PET-OMat-S (machine-learned potential) run on Cs2Mg2Br3I3 (space group P-6m2) finished: bulk elastic modulus = 10 GPa
SevenNet-l3i5 (machine-learned potential) run on Ti3CoPd2Ge3 (space group Amm2) finished: bulk elastic modulus = 153 GPa
PET-OMat-S (machine-learned potential) run on W3GeSi5 (space group Fmm2) finished: bulk elastic modulus = 207 GPa
SevenNet-0 (machine-learned potential) run on Th8Cd3Cu (space group P422) finished: bulk elastic modulus = 72 GPa
PET-OMAD-S (machine-learned potential) run on CuGa2SiN4 (space group P-6m2) finished: bulk elastic modulus = 208 GPa
SevenNet-0 (machine-learned potential) run on GeSiO4 (space group Pmmm) finished: bulk elastic modulus = 253 GPa
MACE-MPA-0 (machine-learned potential) run on LaRu3GeSi (space group P-6c2) (remark: doubtful) finished: bulk elastic modulus = 148 GPa
rVV10 run on MgSn5O6 (space group Pmm2) finished: bulk elastic modulus = 35 GPa
PET-OMat-S (machine-learned potential) run on Mn3VFe4Co4Si4 (space group P-43m) finished: bulk elastic modulus = 209 GPa
DFT-PBEsol run on silver indium telluride chalcopyrite finished: bulk elastic modulus = 45 GPa; vs measured: bulk modulus = 29.6 GPa (chalcopyrite)
PET-OMat-S+D3(BJ) (machine-learned potential) run on YAlN2 (space group P4/mmm) finished: bulk elastic modulus = 181 GPa
DFT-PBEsol run on TaNbC2 (space group P4/mmm) finished: bulk elastic modulus = 333 GPa
PBE+D3(BJ) run on TaWS4 (space group Cm) finished: bulk elastic modulus = 62 GPa
MS2 run on Sc3InN4 (space group Pm-3m) finished: bulk elastic modulus = 208 GPa
SevenNet-l3i5 (machine-learned potential) run on Mg2GeSiN4 (space group Pc) finished: bulk elastic modulus = 157 GPa
EAM (force field) run on AgCuAl2 (space group Imm2) (remark: doubtful: it relaxed to a cell whose proportions differ from the given one's by over 8%) finished: bulk elastic modulus = 111 GPa
SevenNet-0 (machine-learned potential) run on Hg2MnReO6 (space group Fm-3m) (remark: not the ground state) finished: bulk elastic modulus = 109 GPa
PET-MAD-S 1.6+D3(BJ) (machine-learned potential) run on BiSb3Se4Te2 (space group Pm) finished: bulk elastic modulus = 34 GPa
DFT-PBEsol run on InGa3As2Sb2 (space group Cm) finished: bulk elastic modulus = 56 GPa
MACE-MPA-0+D3(BJ) (machine-learned potential) run on Mg2VBr6 (space group P-31m) finished: bulk elastic modulus = 43 GPa
DFT-r2SCAN run on GaAlNP (space group P2221) finished: bulk elastic modulus = 126 GPa
MEAM (force field) run on Mn3Fe4 (space group R-3m) finished: bulk elastic modulus = 150 GPa
DFT-PBE run on GaAlN2 (space group Pmn21) finished: bulk elastic modulus = 183 GPa
SevenNet-l3i5+D3(BJ) (machine-learned potential) run on sodium bismuthate (NaBiO3) (space group R-3c) finished: bulk elastic modulus = 103 GPa
PET-OMat-S (machine-learned potential) run on YMn2GeC (space group Cmcm) finished: bulk elastic modulus = 135 GPa
DFT-PBEsol run on AlIn3AsSb3 (space group R3m) finished: bulk elastic modulus = 47 GPa
EAM (force field) run on TaTiMo10 (space group I4/mmm) finished: bulk elastic modulus = 242 GPa
r2SCAN+D3(BJ) run on K2MgZnF6 (space group Fm-3m) finished: bulk elastic modulus = 84 GPa
PET-OMAD-S (machine-learned potential) run on Si5C4Ge (space group Cm) finished: bulk elastic modulus = 173 GPa
MACE-MPA-0 (machine-learned potential) run on LaCo3Ni2 (space group Cmmm) finished: bulk elastic modulus = 126 GPa
DFT-PBEsol run on barium zinc oxysulfide (BaZnOS) (space group Cmcm) finished: bulk elastic modulus = 68 GPa
PET-MAD-S 1.6 (machine-learned potential) run on TaNbPN (space group P1) finished: bulk elastic modulus = 222 GPa